Calculated properties

DFT (LDA) predicts that VSnS3Se (space group P3m1) (on the lattice of VPtS3Se) has a magnetic moment of 0.12 μB/atom.

BEEF-vdW predicts that CoCu2SiSe4 (space group I-42m) (remark: not the ground state) has a magnetic moment of 0.37 μB/atom.

BLYP+U predicts that ErMnIr4 intermetallic (space group F-43m) (on the lattice of ErMnCo4) has a magnetic moment of 0.78 μB/atom.

hybrid DFT (HSE06) gives Zr2Co2Ag intermetallic (space group Immm) (remark: doubtful: it relaxed to a cell whose proportions differ from the given one's by over 8%) a magnetic moment of 0.27 μB/atom.

r2SCAN+SOC gives MnPb2 intermetallic (space group I4/mcm) (on the lattice of MnSn2) a magnetic moment of 1.21 μB/atom.

vdW-DF2 predicts that CoNi8 (space group I4/mmm) has a magnetic moment of 0.73 μB/atom.

v2-sregTM gives Sc2MnCo2Sn intermetallic (space group P-3m1) a magnetic moment of 0.76 μB/atom.

DFT (r2SCAN) gives the nickel silver nitride Ni3AgN (space group Pm-3m) (-1.5% biaxial strain in the (001) plane) a magnetic moment of 0.23 μB/atom.

TASK predicts that the cesium vanadium iodide CsVI6 (space group C2/m) has a magnetic moment of 0.12 μB/atom.

DFT (PBEsol) gives CrMn2Ga intermetallic (space group Fm-3m) (remark: doubtful) a magnetic moment of 0.26 μB/atom.

OFR2 predicts that MgNiO2 (space group I41/amd) (remark: not the ground state) has a magnetic moment of 0.50 μB/atom.

r2SCAN+D3(BJ) gives VZrS3Se (space group Cm) a magnetic moment of 0.17 μB/atom.

HISS predicts that the manganese chromium selenide MnCr2Se4 (space group P-1) (-2% biaxial strain in the (001) plane) (remark: doubtful) has a magnetic moment of 0.00 μB/atom.

DFT (r2SCAN) gives FeMn3Al4 intermetallic (space group P4/mmm) a magnetic moment of 1.07 μB/atom.

DFT (LDA) gives MnIrCu2 intermetallic (space group I4/mmm) a magnetic moment of 0.92 μB/atom.

DFT (PBEsol) predicts that TiCo7 (space group Fm-3m) (on the lattice of TiRh7) (remark: doubtful) has a magnetic moment of 1.28 μB/atom.

r2SCAN+SOC predicts that Na2Rh (space group Fm-3m) has a magnetic moment of 0.30 μB/atom.

DFT (r2SCAN) gives FeF4 (space group Cmmm) (+1.5% uniaxial strain along [100], other dimensions held) (remark: not the ground state) a magnetic moment of 0.00 μB/atom.

r2SCAN+rVV10 gives La2Co4Sb3As (space group Amm2) a magnetic moment of 0.39 μB/atom.

PBEsol+SOC gives Fe5Ga intermetallic (space group Cmmm) a magnetic moment of 1.79 μB/atom.

rMS-RPBEl gives Heusler Co2MnGa (space group Fm-3m) a magnetic moment of 1.04 μB/atom. Measurements on Co2MnGa (Fm-3m) find a saturation moment per atom of 1.01 μB (L21, spontaneous magnetisation at 4.2 or 5 K).

DFT (r2SCAN) predicts that MnHg3Se4 (space group P-42m) has a magnetic moment of 0.00 μB/atom.

DFT (r2SCAN) gives brownmillerite-type Ca2Co2O5 (space group Ima2) (remark: not the ground state) a magnetic moment of 0.67 μB/atom.

LAK predicts that PbRuTeO6 (space group P312) (+2% biaxial strain in the (0001) plane, other dimensions held) has a magnetic moment of 0.22 μB/atom.